First-principles data

formula; space group; case; method; result
HfScZr6Sb4P4; Cm; -; PBEsol; "N(E) within ~0.4 eV of EF 0.402 states/eV per atom; mixing enthalpy with respect to P3m1 HfZr3Sb2P2 and P3m1 ScZr3Sb2P2 -3.036 meV per atom"
HoNi4Au; F-43m; -; PBEsol; "N(E) within ~0.4 eV of EF 1.798 states/eV per atom; spin polarisation near the Fermi level -48.23 %; highest spin magnetic moment among all atomic sites 3.786 Bohr magnetons"
Hf4InGa; P4/mcc; neutral In vacancy, 24-atom cell; OFR2; N(E) within ~0.4 eV of EF 0.975 states/eV per atom
TiSn2PtSe8; P1; neutral Se interstitial, 24-atom cell; GAM; N(E) within ~0.4 eV of EF 0.292 states/eV per atom
MnFeNi2; P4/mmm; substitutional Co on the Ni site, 1 of 16 replaced; r2SCAN; "N(E) within ~0.4 eV of EF 0.680 states/eV per atom; spin polarisation near the Fermi level -4.25 %; net magnetic moment of the simulation cell (spin only) 0.674 Bohr magnetons; highest spin magnetic moment among all atomic sites 3.415 Bohr magnetons"
Co2Cu2Al3; Cm; neutral antisite Al on the Co sublattice (13-fold site), cell size N_atoms = 35; r2SCAN; "N(E) within ~0.4 eV of EF 0.389 states/eV per atom; spin polarisation near the Fermi level -33.29 %; highest spin magnetic moment among all atomic sites 1.462 Bohr magnetons"
Mg5AgZn2; I4/mcm; substitutional Cd on the Zn site, 12.5% Cd substitution; N12; N(E) within ~0.4 eV of EF 0.326 states/eV per atom
Mg9In2Sn; P4/mmm; neutral N interstitial defect, cell size N_atoms = 24; HSE03; N(E) within ~0.4 eV of EF 0.364 states/eV per atom
La4Zn3Ga; R-3m; -; r²SCAN+D3(BJ); N(E) within ~0.4 eV of EF 0.892 states/eV per atom
AuAg2SiSe4; I-42m; substitutional Al on the Si site, 1 of 4 replaced; PBEsol; N(E) within ~0.4 eV of EF 0.489 states/eV per atom
Sc2GeS; R-3m; substitutional Cl on the S site, 1 of 7 replaced; r²SCAN+rVV10; N(E) within ~0.4 eV of EF 0.227 states/eV per atom
Ba2Pt2Al3; C2/m; -; LDA; N(E) within ~0.4 eV of EF 0.585 states/eV per atom
TaPd2; Immm; substitutional Si on the Pd site, 1 of 18 replaced; r²SCAN+D3(BJ)-ATM; N(E) within ~0.4 eV of EF 0.507 states/eV per atom
ScSi; Pnma; -; PBEsol; N(E) within ~0.4 eV of EF 0.513 states/eV per atom
Co3Ni3Si4; Pmm2; substitutional Pd on the Ni site (next to 2 Co, 3 Ni and 6 Si), 1 of 12 replaced; r²SCAN+rVV10; "N(E) within ~0.4 eV of EF 0.537 states/eV per atom; spin polarisation near the Fermi level -22.43 %; net magnetic moment of the simulation cell (spin only) 12.12 Bohr magnetons; highest spin magnetic moment among all atomic sites 1.397 Bohr magnetons"
SrPd4Ag; F-43m; neutral Sr vacancy, cell size N_atoms = 24; r2SCAN; N(E) within ~0.4 eV of EF 0.585 states/eV per atom
Nb2ZnAl3; P63/mmc; substitutional Ni on the Zn site, 1 of 6 replaced; WC; N(E) within ~0.4 eV of EF 0.357 states/eV per atom
YZnIn6; P4/mmm; -; r²SCAN+SOC; N(E) within ~0.4 eV of EF 0.458 states/eV per atom
Nb4Ru4C3N; I4mm; -; r2SCAN; "N(E) within ~0.4 eV of EF 0.604 states/eV per atom; arithmetic mean of the Voigt and Reuss shear moduli 172.9 GPa; Hill Young's modulus EH 433.6 GPa; Hill-averaged Poisson ratio 0.254; polycrystalline P-wave velocity 7.475 km s⁻¹; transverse wave speed cT in a polycrystalline solid 4.293 km s⁻¹"
Zr6FeAl2; P-62m; neutral antisite Fe on the Zr sublattice (13-fold site), cell size N_atoms = 27; r2SCAN; "N(E) within ~0.4 eV of EF 0.948 states/eV per atom; spin polarisation near the Fermi level -6.58 %; net magnetic moment of the simulation cell (spin only) 3.69 Bohr magnetons; highest spin magnetic moment among all atomic sites 3.016 Bohr magnetons"
Ag6InAl; P4/mmm; neutral Al vacancy, cell size N_atoms = 32; HSEsol; N(E) within ~0.4 eV of EF 0.272 states/eV per atom
V4Pd4AgAu3; C2; -; WC; N(E) within ~0.4 eV of EF 0.817 states/eV per atom
Cr2Ni9Sn; P4/mmm; -; r2SCAN; "N(E) within ~0.4 eV of EF 1.068 states/eV per atom; spin polarisation near the Fermi level 52.50 %; highest spin magnetic moment among all atomic sites 2.647 Bohr magnetons"
MoMnFeAl; P4mm; Ti substituting for Mn, 1 in 8; r2SCAN; N(E) within ~0.4 eV of EF 0.560 states/eV per atom